Computed values

Within SCAN, Se [Pmc2₁, no. 26] (at 1.5 GPa) (remark: doubtful) is found to have a Fermi-surface average of vF of 12.05 10⁵ m/s. Within DFT (PBEsol), Heusler MnFe₂Al [Fm3̄m, no. 225] (remark: not the ground state) is found to have a Fermi-surface average of vF of 1.185 10⁵ m/s and a highest spin moment of any atom of 2.191 μ_B. Ag2CuSn [P3m1] (at 5 GPa) was studied in WC (remark: doubtful), where its Fermi-surface average of vF equals 9.327 10⁵ m/s. Within DFT-LDA, AuAlO₂ [P4/mmm, no. 123] is found to have a Fermi-surface average of vF of 2.069 10⁵ m/s. CoCuAl₂ [P6̄m2, no. 187] was studied in rSCAN (remark: doubtful), where its Fermi-surface average of vF equals 5.344 10⁵ m/s. ZrSSe [R3m, no. 160] was studied in DFT-LDA, where its Fermi-surface average of vF equals 1.915 10⁵ m/s. NiCu [Cmmm, no. 65] was studied in WC, where its Fermi-surface average of vF equals 3.261 10⁵ m/s and its energy relative to the P6̄m2 phase equals 29.63 meV atom⁻¹. Within DFT (PBE), Cd₂BiCl [R3m, no. 160] (remark: doubtful) is found to have a Fermi-surface average of vF of 3.409 10⁵ m/s. Within DFT (PBE), Pt2CuIn [P4/mmm] (+1% uniaxial strain along [100]) (remark: doubtful) is found to have a Fermi-surface average of vF of 5.725 10⁵ m/s. Within WC, NaCl-type InTe (remark: doubtful) is found to have a Fermi-surface average of vF of 10.02 10⁵ m/s. Within SCAN, ordered Zr₀.₅Ti₀.₅N [P6̄m2, no. 187] (initial structure: P3m1) (remark: doubtful) is found to have a Fermi-surface average of vF of 4.178 10⁵ m/s. Measurements on Co2MnSi (Fm-3m) find an ordered moment of 3.6 μB (L21, for Mn). Within DFT (PBE), Heusler Co2MnSi [Fm-3m] is found to have a Fermi-surface average of vF of 5.290 10⁵ m/s and a highest spin moment of any atom of 2.855 μ_B. GeVCSn [R3m, no. 160] was studied in r2SCAN+rVV10, where its Fermi-surface average of vF equals 5.900 10⁵ m/s. Within SCAN, Pt₃Li [Pm3̄m, no. 221] (remark: doubtful) is found to have a Fermi-surface average of vF of 5.661 10⁵ m/s. L12 NiAu₃ was studied in r2SCAN meta-GGA, where its Fermi-surface average of vF equals 4.825 10⁵ m/s. Within PW91, B1 CdSe (+3.6% axial strain in the [111] direction) is found to have a Fermi-surface average of vF of 4.291 10⁵ m/s, an elastic strain energy of 6.273 meV atom⁻¹ and a uniaxial tensile stress (negative in compression) of 2.448 GPa. Within revPBE+D3(BJ), CaSn [Cmcm] (remark: doubtful) is found to have a Fermi-surface average of vF of 3.859 10⁵ m/s. L10 AuCu [P4/mmm, no. 123] (+1% biaxial strain parallel to (001), zero out-of-plane strain) was studied in DFT (PBEsol) (remark: doubtful), where its Fermi-surface average of vF equals 9.329 10⁵ m/s and its elastic strain energy equals 3.299 meV atom⁻¹. SnBiF [P3m1] was studied in PBE+D3(BJ) (remark: doubtful), where its Fermi-surface average of vF equals 6.724 10⁵ m/s. Within r2SCAN meta-GGA, CoRuAl₂ [P4/mmm, no. 123] (remark: doubtful) is found to have a Fermi-surface average of vF of 4.605 10⁵ m/s. IrCo₂Al [Immm, no. 71] was studied in DFT-LDA, where its Fermi-surface average of vF equals 2.165 10⁵ m/s, its spin polarisation near the Fermi level equals -49.44 % and its highest spin moment of any atom equals 1.418 μ_B. Within DFT (PBEsol), Bi [Pm3̄m, no. 221] (at 10 GPa) is found to have a Fermi-surface average of vF of 18.64 10⁵ m/s. Within DFT (PBE), HfZrCSe [R3m, no. 160] (+2.4% biaxial strain parallel to (0001), zero out-of-plane strain) (remark: doubtful) is found to have a Fermi-surface average of vF of 5.060 10⁵ m/s. Within DFT-LDA, Ga₃Li [Pm3̄m, no. 221] (-0.8% (111) biaxial strain) (remark: doubtful) is found to have a Fermi-surface average of vF of 12.63 10⁵ m/s. cubic ReO₃ (+1.5% (110) biaxial strain) was studied in TPSS, where its Fermi-surface average of vF equals 8.312 10⁵ m/s, its elastic strain energy equals 7.750 meV atom⁻¹ and its avg. in-plane stress (+ = tension) equals 6.288 GPa. Within LAK, CsCl-type RhIn [Pm3̄m, no. 221] (remark: doubtful) is found to have a Fermi-surface average of vF of 4.086 10⁵ m/s. Within r2SCAN+SOC, ThPb [Pm-3m] (remark: doubtful) is found to have a Fermi-surface average of vF of 2.484 10⁵ m/s. Within DFT-LDA, B2 AuZn [Pm3̄m, no. 221] (remark: doubtful) is found to have a Fermi-surface average of vF of 16.18 10⁵ m/s. Within RPBE, Cu₃Sn [P6̄m2, no. 187] (remark: doubtful) is found to have a Fermi-surface average of vF of 7.982 10⁵ m/s. L12 PdCu₃ [Pm3̄m, no. 221] (lattice fixed to that of AuCu₃) was studied in DFT (PBE) (remark: doubtful), where its Fermi-surface average of vF equals 6.234 10⁵ m/s. Li₂InHg [Fm3̄m, no. 225] (at 2 GPa) was studied in DFT-LDA (remark: doubtful), where its Fermi-surface average of vF equals 13.23 10⁵ m/s. Within WC, LiPSe₂ [P4/mmm, no. 123] is found to have a Fermi-surface average of vF of 4.137 10⁵ m/s, a polycrystalline shear modulus in the Voigt-Reuss-Hill approximation of 40.20 GPa, an E_VRH of 101.3 GPa, an energy relative to the Cc phase of 124.0 meV atom⁻¹, an isotropic Poisson ratio (VRH) of 0.259 and a longitudinal sound velocity vl (polycrystalline) of 5.264 km/s.